Calculated properties

Calculations on a complex of a vacant Si site and a H interstitial defect (Va_Si–Hᵢ) in zinc-blende Si₀.₅Ge₀.₅ (F4̄3m, no. 216) (an ordered alloy, in its lowest form at each charge) with HSE (remark: it may have changed its form; a charge isn't stable at this strain; not checked against measurements) yield a change in formation energy at -2% biaxial strain in the (001) plane in the most favourable orientation (charge +1, Fermi level at the valence band top) of -211 meV.